Computed values

crystal; functional; remark; surface reaction energy ΔE, each adsorbate in its own cell [eV]
Ru(10-15): cyclo[C(CH₂CH₃)(O)CHCHCHCH]* → cyclo[C(CH₂CH₃)(O)CCHCHCH]* + H*; r2SCAN+rVV10//rev-vdW-DF2; not checked against measurements; -0.19
reaction Mo(N(CH3)2)* + H* → Mo* + HN(CH3)2* on Mo(321); r2SCAN+rVV10//rev-vdW-DF2; this method puts whole depositions too far uphill; 0.98